First-principles data

## an O vacancy with added 2 H near the interface of amorphous Hf0.5Zr0.5O2 on amorphous SiO2, 1.2 Å into the amorphous Hf0.5Zr0.5O2 from interface 1
hybrid DFT (HSE06) results
remark: one site in one model; a metastable level; the passivant doesn't stay bonded at the defect; a nearby site is lower; a lower state of another sort isn't counted; its depth differs with its charge; this method missed its lab check
transition level above valence band of amorphous Hf0.5Zr0.5O2 (+4/+3): 4.24 eV

## In-Zn-O in the amorphous phase (In:Zn at. ratio 1:5), O atom (neighbours Zn at 1.95 Å (which has 4 O), Zn at 2.02 Å (5 O), Zn at 2.06 Å (5 O), In at 2.29 Å (4 O); 2.26 Å from the defect) at an O vacancy with one H 4.0 Å away (charge -1; as H on metal; the missing O was bonded to 4 Zn; the metals nearest to the vacant site are In at 1.9 Å, Zn at 2.0 Å, Zn at 2.0 Å, Zn at 2.0 Å and In at 3.2 Å)
DFT (r2SCAN) results
remark: not checked against measurements; a learned potential made the glass; it may ionize in a larger cell; metals trap two of the electrons, and in HSE06 such forms are almost never as stable as charge +1; without the cell's charged background, about 0.2 eV higher per unit of positive charge; with the core hole its sign may differ
initial-state O 1s binding-energy shift (relative to its element's mean in the defect-free film): -0.59 eV
initial-state O 1s binding-energy shift (relative to the same atom without the defect): -0.56 eV

## HfZrO4 (Pc), C on O's site next to W on Hf's site, an ordered alloy, in its lowest form at each charge
hybrid DFT (HSE06) results
remark: not checked against measurements
lowest principal value of the elastic dipole (positive if it expands the crystal) (charge 0): -4.6 eV
middle principal value of the elastic dipole (positive if it expands the crystal) (charge 0): -0.9 eV
highest principal value of the elastic dipole (positive if it expands the crystal) (charge 0): 3.7 eV

## gas-phase abstraction Pt(MeCp)(CH3)3 + CF3 → Pt(MeCp)(CH2)(CH3)2 + CHF3
ωB97M-V//ωB97X-D3(BJ) results
remark: this method missed its lab check on transition metals' reaction enthalpies
reaction enthalpy at 298 K: -27.8 kJ/mol
Gibbs energy of reaction at 100 °C and 1 bar: -28.0 kJ/mol
Gibbs energy of reaction at 200 °C and 1 bar: -28.4 kJ/mol
Gibbs energy of reaction at 300 °C and 1 bar: -28.9 kJ/mol
Gibbs energy of reaction at 400 °C and 1 bar: -29.5 kJ/mol

## bixbyite In2O3 (Ia-3), Ti on In's site next to interstitial O, charge -1, C1 symmetry, local vibrational mode: the 3rd highest of 4
DFT (r2SCAN) results
remark: its lab check passed, but had no case like this
harmonic wavenumber: 690 cm-1
harmonic wavenumber (¹⁸O in place of ¹⁶O at the defect's O): 685 cm-1

## wurtzite AlN with Ga on 12.5% of the cation sites and Lu on 12.5% of the cation sites, stress-free, one quasi-random Al36Ga6Lu6N48 cell, uniform polarization reversal through the layered hexagonal structure
r²SCAN+rVV10 results
volume per cation site (at the transition state): 21.14 Å³
c/a ratio (at the transition state): 1.273
computed band gap (at the transition state): 2.96 eV

## amorphous In-Ga-Zn oxide (In:Ga:Zn = 10:1:1), In atom (neighbours O at 2.06, 2.09, 2.13, 2.16 and 2.23 Å; nearest metal In at 3.20 Å; 2.72 Å from the defect) at interstitial H (charge +1; as a hydroxyl; nearest metals In at 2.7 Å, In at 2.7 Å, In at 2.7 Å, In at 3.2 Å and In at 3.2 Å)
r²SCAN ΔSCF results
remark: not checked against measurements; a learned potential made the glass; the structure isn't a minimum in HSE06; without the cell's charged background, about 0.2 eV higher per unit of positive charge
core-level In 3d binding-energy shift (relative to its element's mean in the defect-free film): 0.36 eV

## bond-switching model of amorphous SiO2 at normal density, reaction Si-O + HCl → Si-Cl + H-O of one molecule with one Si-O bond, at one 1.62 Å bond picked for a low transition state, with the attacked Si bonded to 4 O, and the leaving O to 2 Si at an angle of 122° to the bond, at the transition state
r²SCAN+rVV10 results
remark: the glass is a bond-switching model; the attacked bond doesn't fully break
Bader charge of the attacked Si: 3.22 e
Bader charge of the leaving O: -1.55 e
Bader charge of the molecule's Cl: -0.64 e
Bader charge of the transferred H: 0.60 e

## breaking of the Si-N bond by F⁻(aq) in silicon nitride modeled as the cluster SiF3-N(SiH3)2, 1 further explicit water, etchant at 1 mol/L, an alternative to the lowest path found, associative path
DLPNO-CCSD(T)/CBS//B3LYP-D4 plus ωB97M-V/SMD solvation results
remark: this method missed its lab check; rough, as a constrained structure stands in for a saddle; with so few waters the barrier may be far off; ωB97M-V's Si-N barriers are far below those from measured etch rates
Gibbs energy barrier at 25 °C (largest rise from the reactants or any minimum reached first): 78.7 kJ/mol

## ferroelectric orthorhombic HfO2, substitutional silicon impurity at the hafnium site paired with a native oxygen interstitial, charge +1, spin 1/2, about C1 symmetry, nucleus: Hf with 7 O at 2.02 to 2.26 Å, 3.11 Å from the atom with the most spin
DD-PBE0 on HSE06 geometries results
remark: the electron may be partly the host's own
net spin on the atom (in its Voronoi cell): 0.009 electrons

## intermediate in the gas-phase ligand metathesis ScBr3 + BCl3 → ScBr2Cl + BBrCl2, singlet, with both the old and the new bonds
ωB97X-D3(BJ) results
Sc-Br distance (bond that the reaction breaks): 2.62 Å
Sc-Br Mayer bond order (bond that the reaction breaks): 0.57
B-Cl distance (bond that the reaction breaks): 1.87 Å
B-Cl Mayer bond order (bond that the reaction breaks): 0.97
Sc-Cl distance (bond that the reaction forms): 2.63 Å
Sc-Cl Mayer bond order (bond that the reaction forms): 0.42

## Ga vacancy with added 2 H near the interface of Si3N4 on the polar faces of Al0.25Ga0.75N, 3.2 Å into the Al0.25Ga0.75N from interface 1, the metal face, (0001), of Al0.25Ga0.75N against Si3N4
TASK results
remark: one site in one model; shallow levels aren't counted
stable charge with the Fermi level at the VBM of Al0.25Ga0.75N: 0.00 e
stable charge with the Fermi level at the CBM of Al0.25Ga0.75N: -1 e

## t-PbZr0.5Ti0.5O3(001) (space group P4mm) between TiN(001) electrodes in short circuit, 17 cation planes thick, ending in (Zr,Ti)O2, ordered alloy, rock-salt TiN strained to fit the film, abrupt single-domain model
TASK on r²SCAN+rVV10 geometries results
remark: not checked against measurements; the electrode is strained by up to 5.5%; carriers spilled into the film in r2SCAN+rVV10, so barriers and fields reflect a pinned band edge, not the interface
out-of-plane electric field in the film (negative if it opposes the polarization): -2.0 MV/cm

## single Mg atom adsorbed on the pristine β-Mo2N(001) surface
rev-vdW-DF2 results
remark: the same calculation in r2SCAN+rVV10 missed its lab check on metal adatoms
adsorption energy from the free atom (negative if bound): -1.601 eV

## surface step H2O* + Br* → HBr* + OH* on an Mo(321) slab carrying 6.3 preadsorbed Br atoms per nm², 1.11 nm² cell
harmonic transition-state theory on r²SCAN+rVV10//rev-vdW-DF2 results
remark: the same calculation in rev-vdW-DF2 missed its lab check on clean surfaces' barriers; the saddle has no imaginary mode on a rigid slab; the saddle is mainly another motion than the bond's breaking
log10 of the forward rate constant in s⁻¹ (200 °C, per site at unit coverages): 3.6
log10 of the forward rate constant in s⁻¹ (300 °C, per site at unit coverages): 5.1
log10 of the forward rate constant in s⁻¹ (400 °C, per site at unit coverages): 6.2
log10 of the backward rate constant in s⁻¹ (300 °C, per site at unit coverages): 9.5

## MgZnO2 (Pmc21) with F on 3.12% of the O sites (1.3×10²¹ cm⁻³), ordered alloy, periodic array of neutral dopants, site beside 2 Mg and 2 Zn, at the undoped r2SCAN lattice, site symmetry m, no spin-orbit coupling
TASK on r²SCAN geometries results
remark: not checked against measurements; another form is close in energy, and other methods may prefer it
Fermi level above the conduction band edge: 0.996 eV

## OH/H-terminated Ge(100)-(2×1), one of each per dimer, with all OH groups on the same side of the dimer row, reaction O-H* + ZnEt2 → O-ZnEt* + C2H6 (first ligand exchange), 1.28 nm² cell
transition-state theory on rev-vdW-DF2//r²SCAN+rVV10 results
remark: r2SCAN+rVV10 missed its lab check on barriers
log10 of the rate constant of crossing the barrier in s⁻¹ (from the adsorbed state, 100 °C): 3.5
log10 of the rate constant of crossing the barrier in s⁻¹ (from the adsorbed state, 200 °C): 5.3
log10 of the rate constant of crossing the barrier in s⁻¹ (from the adsorbed state, 300 °C): 6.5
log10 of the rate constant of crossing the barrier in s⁻¹ (from the adsorbed state, 400 °C): 7.3

## single palladium adatom on the fluorine-terminated (111) surface of silicon (one fluorine atom per top-layer atom)
r²SCAN+rVV10 results
remark: this method missed its lab check on barriers; the adatom is metastable, as it's lower once it enters or rearranges the surface; it lies within the top layers, so is no ordinary adatom; the saddle lies beneath the surface; an idealized termination
hopping diffusion barrier in the easiest direction: 0.285 eV

## interstitial Cl in amorphous InGaZnO4 of low density (5.24 g/cm³), at a site where it rests at charge -1 as a chloride ion, with Cl bonded to Zn at 2.52 Å, In at 2.70 Å, In at 2.87 Å, Fermi level at the conduction band minimum, against ½Cl2
hybrid DFT (HSE06) results
remark: a learned potential made the glass; not checked against measurements; one site in one model; includes a lasting rearrangement of the glass
formation energy (charge -1): -1.44 eV

## a free-standing (101) film of 8 cation layers cut from polar orthorhombic (Pca21) ZrO2, polar axis c, with 2 × (O replaced by 2 F) on each face per 37 Å² cell
r²SCAN+rVV10 results
remark: not checked against measurements; includes the effect of the field from its faces' net charge; it may have no barrier to the lower form; only metastable
energy above the lowest structure found for this film: 76 meV per cation

## O vacancy decorated with 2 H atoms in the interfacial region of orthorhombic Hf0.5Zr0.5O2(100) on amorphous Al2O3, 0.0 Å into the amorphous Al2O3 from interface 1
hybrid DFT (HSE06) results
remark: one site in one model; the passivant doesn't stay bonded at the defect; its depth differs with its charge
net spin moment (charge state +3): 1 μB
largest Hirshfeld spin of one atom, on Hf (charge state +3): 0.41 μB

## diffusion of the interstitial C along the coincidence interface of C54 TiSi2(001) with Si-terminated 3C-SiC(111), matched at 3:7 surface cells, rotated by 10.7°, SiC strained by 1.6% and 1%, with a the shortest axis and c the longest
DFT (r2SCAN) results
remark: this method missed its lab check; an idealized interface
migration barrier (along [110]): 1.98 eV
migration barrier (in the plane, perpendicular to [110]): 1.98 eV
migration barrier in the easiest direction minus the bulk's: 1.00 eV
migration barrier in the easiest direction minus the bulk's, plus the segregation energy: -0.89 eV

## amorphous In-Ga-Zn-O (In:Ga:Zn = 2:3:1), Ga atom (neighbours O at 1.88, 1.92 and 1.95 Å; H at 1.51 Å; nearest metal Ga at 3.05 Å; 1.51 Å from the defect) at an O vacancy holding one H (charge -1; as H on metal; the missing O was bonded to 2 In and 2 Ga; nearest metals In at 1.6 Å, In at 2.1 Å, Ga at 2.2 Å, Ga at 2.3 Å and Zn at 3.4 Å)
DFT (r2SCAN) results
remark: not checked against measurements; a learned potential made the glass; metals trap two of the electrons, and in HSE06 such forms are almost never as stable as charge +1; without the cell's charged background, about 0.2 eV higher per unit of positive charge; with the core hole its sign may differ
initial-state Ga 1s binding-energy shift (relative to its element's mean in the defect-free film): 0.28 eV
initial-state Ga 1s binding-energy shift (relative to the same atom without the defect): -0.26 eV

## single Os atom adsorbed on clean GaN(10-10)
r²SCAN+rVV10 results
remark: this method missed its lab check on metal adatoms; functionals disagree on its spin; one such structure, met by chance
adsorption energy from the free atom, once it has entered or rearranged the surface: -4.079 eV

## hydroxylated anatase TiO2(001), with 4.7 terminal OH per nm², N atom (in H3N2; bonded to 2 H and N, and to Ti of the surface; accepting an H bond from O) of the adsorbed product of the step OH* + N2H4 → NHNH2* + H2O, coverage 0.78 per nm²
r²SCAN+rVV10 results
remark: the real surface's full reconstruction is left out; the product may have lower forms
shortest bond length N-H: 1.01 Å
longest bond length N-H: 1.02 Å
bond length N-N: 1.41 Å
bond length N-Ti (to the surface): 2.14 Å
hydrogen-bond length from H to its acceptor (accepted from O): 2.39 Å
height above the adsorbate-free surface's top heavy atom: 0.5 Å

## Ru (P63/mmc), Os on Ru's site
PBEsol on r²SCAN geometries results
remark: not checked against measurements
solution energy (against bulk Os): -0.03 eV

## TaN(100) (cubic, clean, distorted), Cl atom (in ClMoO2; bonded to Mo) of the adsorbed product of the step MoO2Cl2 → MoO2Cl* + Cl*, coverage 0.65 per nm²
r²SCAN ΔSCF on r²SCAN+rVV10 geometries results
remark: its lab check passed, but had no case like this; the thin slab distorts; the surface is metastable, as it has a lower form; the program warned about the relaxation's electronic state; the slab is probably too thin, so it may be 0.4 eV off; the product may have lower forms
core-level Cl 2p3/2 binding energy (from the Fermi level, calibrated to one measured line): 198.15 eV

## elementary reaction SiH3CH3* → SiH2CH3* + H* on the Si-terminated (111) surface of C54-phase TiSi2 at a preadsorbed I coverage of 5.9 nm⁻², 1.36 nm² cell
harmonic transition-state theory on RPBE//rev-vdW-DF2 results
remark: the layer has a lower arrangement that the search missed; the layer rearranges into a higher form than its reference, and a lower one may exist
log10 of the reaction probability per collision from the gas (300 °C, if the layer doesn't block it): -17.1

## near-interfacial O_i defect in an a-Al2O3/a-In3GaZn2O8 stack, 3.6 Å into the amorphous Al2O3 from interface 1, bonded to 1 Al + 1 In + 1 O at charge +1, bonded to 3 Al at charge -2, Fermi level at the VBM of amorphous In3GaZn2O8, against O2 molecules
HISS results
remark: one site in one model; not converged with the cell's size; not checked against measurements
formation energy (charge -1): 3.73 eV

## elementary step HCOOH* ⟶ COOH* + H* on a Rh(211) surface precovered with hexafluoroacetylacetonate at 1.7 nm⁻², 1.78 nm² cell, hfac: hexafluoroacetylacetonate
optB88-vdW//rev-vdW-DF2 results
remark: the same calculation in rev-vdW-DF2 missed its lab check on clean surfaces' barriers; the layer has a lower arrangement that the search missed; the search may have missed a lower arrangement of the layer; the saddle is mainly another motion than the bond's breaking
activation barrier from the adsorbed reactant: 0.54 eV
reverse activation barrier from the separately adsorbed products: 1.10 eV

## CHOH adsorbed on Ir(211) precovered with 1.8 CH2CHCH2 per nm², 1.09 nm² cell
RPBE//rev-vdW-DF2 results
remark: the same calculation in rev-vdW-DF2 missed its lab check on clean surfaces
formation energy (against CH4(g), H2O(g) and H2(g)): 1.19 eV
change in adsorption energy from the clean surface (positive if weaker): 0.09 eV

## periclase (MgO), substitutional gallium impurity at the magnesium site paired with a substitutional scandium impurity at the magnesium site, charge -1, spin 1/2, about C2v symmetry, nucleus: O with 4 Mg at 1.89 to 2.14 Å and 1 Sc at 2.15 Å, 2.15 Å from the atom with the most spin, mean of 2 alike
DD-PBE0 on HSE06 geometries results
isotropic ¹⁷O hyperfine coupling a: -3.53 MHz
axial ¹⁷O hyperfine coupling b (A∥ = a + 2b): -3.05 MHz
quadrupole coupling eQVzz/h of ¹⁷O: 2.08 MHz
net spin on the atom (in its Voronoi cell): 0.031 electrons